formula; case; theory; breaking O-H bond distance at the TS [Å]; forming H-O bond distance at the TS [Å]; imaginary frequency of the transition state (magnitude, rigid slab) [1/cm]; Bader charge on the adsorbate in the transition state (net) [e]; ΔZPE‡ (forward) [eV]
reaction of adsorbed CH₃OH with adsorbed O to give adsorbed CH₃O and adsorbed OH on Ru(0001) pre-covered with 5.9 O atoms per nm²; in-plane cell area 1.02 nm²; rev-vdW-DF2; 1.29; 1.16; 707; -0.80; -0.14